Calculated properties

We ran HISS on a near-interface Ga vacancy, Al2SiO5 on (0001) GaN (0.8 Å into the GaN from interface 1, the Ga face, (0001), of GaN against Al2SiO5, at a site bonded to 3 N + 1 O) (remark: one site in one model; a metastable level in HSE06; the defect moves or rebonds away from this site; includes a wider rearrangement of the stack; not converged with the cell's size; the same calculation in HSE06 missed its lab check) and found that its transition level above valence band of GaN (+3/+2) is 1.79 eV and its transition level above valence band of GaN (+2/+1) is 1.60 eV. When an N vacancy with added 2 H near the interface of Si3N4 on the polar faces of GaN (5.1 Å into the amorphous Si3N4 from interface 1, the Ga face, (0001), of GaN against Si3N4) is calculated with DFT-r2SCAN (remark: one site in one model; the glass itself may hold the carrier; the passivant doesn't stay bonded at the defect; includes a wider rearrangement of the stack; the same calculation in HSE06 missed its lab check), the transition level above valence band of GaN (+3/+2) is 0.77 eV and the transition level above valence band of GaN (+2/+1) is 1.42 eV. When V_N + O near the HfO2/GaN(0001) interface (1.5 Å into the GaN from interface 1, the Ga face, (0001), of GaN against HfO2) is calculated with DFT-r2SCAN (remark: one site in one model; one charge is only metastable; its depth differs with its charge; the same calculation in HSE06 missed its lab check), the transition level above valence band of GaN (+1/-1) is 2.50 eV. When nitrogen on the oxygen site near the interface of SiO2 on polar-face GaN (2.6 Å into the amorphous SiO2 from interface 2, the N face, (000-1), of GaN against SiO2, at a site bonded to 2 Si) is calculated with DFT-r2SCAN (remark: one site in one model; includes a wider rearrangement of the stack; not converged with the cell's size; the same calculation in HSE06 missed its lab check), the transition level above valence band of GaN (+2/+1) is 0.05 eV. We ran DFT-r2SCAN on an N vacancy with added H near the interface of Al2O3 on GaN(0001) (1.5 Å into the GaN from interface 1, the Ga face, (0001), of GaN against Al2O3) (remark: one site in one model; the passivant doesn't stay bonded at the defect; includes a wider rearrangement of the stack; its depth differs with its charge; the same calculation in HSE06 missed its lab check) and found that its transition level above valence band of GaN (+4/+2) is 0.86 eV and its transition level above valence band of GaN (+2/0) is 1.94 eV. We ran HISS on near-interface Ga vacancy in a pseudomorphic Al0.25Ga0.75N/GaN(0001) heterostructure (1.6 Å into the Al0.25Ga0.75N from interface 1, the Ga face, (0001), of GaN against Al0.25Ga0.75N, at a site bonded to 4 N) (remark: one site in one model; a metastable level in HSE06; the defect moves or rebonds away from this site; the same calculation in HSE06 missed its lab check) and found that its transition level above valence band of GaN (+3/+2) is 1.34 eV. We ran DFT-HSE06 on a missing aluminum atom near the interface of Al0.5Ga0.5N coherently grown on GaN(0001) (6.0 Å into the Al0.5Ga0.5N from interface 2, the N face, (000-1), of GaN against Al0.5Ga0.5N, at a site bonded to 4 N) (remark: one site in one model; this method missed its lab check) and found that its transition level above valence band of GaN (0/-1) is 1.20 eV, its transition level below conduction band of GaN (0/-1) is 2.01 eV, its transition level above valence band of Al0.5Ga0.5N (0/-1) is 1.67 eV, its transition level below conduction band of Al0.5Ga0.5N (0/-1) is 2.48 eV, its transition level above valence band of GaN (-1/-2) is 1.63 eV and its transition level below conduction band of GaN (-1/-2) is 1.58 eV.